Simulation summary

ordered inverse spinel Mg2O4Ti, substitutional Zr on the Ti site (ZrTi), site fraction 1/4 | DFT (r2SCAN) | substitution energy -0.43 eV
Pb7S4Se3 [Cm], substitutional Sb on the Pb site (SbPb) (site 7 of 7), site fraction 1/21 | PET-OMAD-S (machine-learned potential) | substitution energy 0.94 eV
Al2BaMg5 [Immm], substitutional Zn on the Al site (ZnAl), site fraction 1/16 | MS-PBEl (remark: doubtful: it includes the strain energy of another functional's geometry) | substitution energy -0.04 eV
monoclinic Cu2SiS3 [Cc], Fe substituting for Si, 1 in 6 | SOGGA (remark: doubtful: it includes the strain energy of another functional's geometry) | substitution energy 1.12 eV
AgAu4Ba2Zn3 [C222], substitutional Sr on the Ba site (SrBa), site fraction 1/6 | SG4 (remark: doubtful: it includes the strain energy of another functional's geometry) | substitution energy 0.03 eV
gamma-N3Nb4, substitutional Y on the Nb site (YNb) (5-fold site), site fraction 1/20 | hybrid DFT (HSE06) (remark: doubtful: it includes the strain energy of another functional's geometry) | substitution energy -0.38 eV
Ba2NiO6Os [Fm-3m], substitutional N on the O site (NO), site fraction 1/24 | DFT-LDA (remark: doubtful: it includes the strain energy of another functional's geometry) | substitution energy 2.64 eV
stannite Ag2CdGeSe4, substitutional Zn on the Ag site (ZnAg), site fraction 1/8 | SCAN+rVV10 (remark: doubtful: it includes the strain energy of another functional's geometry) | substitution energy -0.47 eV
IrNb [Pmma], substitutional Mg on the Nb site (MgNb) (site 2 of 2), site fraction 1/12 | DFT (PBEsol) | substitution energy 0.85 eV
Sc3Cu4Si4 [C2/m], Al substituting for Si (3-fold site), 1 in 12 | hybrid DFT (HSE06) | substitution energy 1.09 eV
CuGaTe4Zn2 [I-42m], substitutional As on the Te site (AsTe), site fraction 1/20 | SG4 (remark: doubtful: it includes the strain energy of another functional's geometry) | substitution energy 0.70 eV
Cd2Mg2S3Te [R3m], substitutional As on the Te site (AsTe), site fraction 1/4 | r²SCAN+D3(BJ) (remark: doubtful: it includes the strain energy of another functional's geometry) | substitution energy 1.61 eV
Ba2CuO6Te [I4/mmm], substitutional Nb on the Te site (NbTe), site fraction 1/4 | TM (remark: doubtful: it includes the strain energy of another functional's geometry) | substitution energy -4.59 eV
Ba2PtZn2 [C2/m], substitutional Ni on the Pt site (NiPt), site fraction 1/6 | PET-OMat-S (machine-learned potential) | substitution energy 1.70 eV
wolframite InO4Ta, substitutional Ca on the In site (CaIn), site fraction 1/4 | r²SCAN+D3(BJ)-ATM | substitution energy -0.90 eV
IrNi3Sc2 [R-3m], substitutional La on the Sc site (LaSc), site fraction 1/8 | SevenNet-0 (machine-learned potential) | substitution energy 0.81 eV